Simulation summary

LAK on r²SCAN geometries predicts that an O atom (bonded to 3 In and 1 Ga; to 2 In and 1 Ga without the defect; 3.60 Å from the defect) at interstitial H (charge +1; as a hydroxyl; nearest metals In at 2.7 Å, Zn at 2.8 Å, In at 2.8 Å, In at 3.1 Å and In at 3.1 Å) in amorphous InGaZnO4 (cooled at 270 K/ps) (remark: such values missed their lab check; a learned potential made the glass; includes a lasting rearrangement of the glass) has a ¹⁷O C_Q of -2.85 MHz. HSE06-D3(BJ)//r²SCAN+rVV10 predicts that the etch step (*Ge)2(*GeH)GeH + H2O(g) + H2O(g) → (*Ge)2(*GeH)Ge(OH) + H2(g) + H2O(g) (H2O replacing H, with a second H2O as the proton's relay) on dimerized Ge(100)-(2×1) with one terminal Ge-H bond per dimer atom (1.28 nm² cell) (remark: not checked against measurements) has a co-adsorption energy of the two reactant molecules (negative if bound) of -0.60 eV, a reaction energy from separated reactants to separated products of 0.12 eV, an energy of reaction from infinitely separated reactants to surface-bound products prior to desorption of -0.44 eV and a total desorption energy of the two gaseous products of 0.56 eV. r2SCAN gives an O atom (bonded to 1 In and 3 Ga; 3.66 Å from the defect) at interstitial H (charge +1; as a hydroxyl; nearest metals Ga at 2.5 Å, Ga at 2.6 Å, In at 2.7 Å, Ga at 2.7 Å and In at 2.9 Å) in non-crystalline In-Ga oxide of metal composition In:Ga = 1:2 (remark: not checked against measurements; a learned potential made the glass; includes a lasting rearrangement of the glass; without the cell's charged background, about 0.2 eV higher per unit of positive charge; with the core hole its sign may differ) an initial-state contribution to the O 1s binding energy shift from the average over O atoms in the defect-free film of 0.34 eV and a defect-induced initial-state shift in the O 1s binding energy of the same atom of 0.00 eV. LAK on r²SCAN geometries predicts that a Ga atom (bonded to 4 O; 3.25 Å from the defect) at an O vacancy (charge 0; the missing O was bonded to 1 In, 1 Ga and 2 Zn; nearest metals Ga at 1.7 Å, Zn at 1.9 Å, Zn at 2.0 Å, In at 2.9 Å and Ga at 3.2 Å) in amorphous In-Ga-Zn oxide (In:Ga:Zn = 4:2:3) (remark: such values missed their lab check; a learned potential made the glass) has a C_Q (e²qQ/h) of ⁷¹Ga of 20.9 MHz.